Calculations on GaBAsSb in Pmm2 with r2SCAN yield a unit-cell parameter a of 3.810 Å, a length of lattice vector b of 3.849 Å and a c lattice constant of 5.596 Å.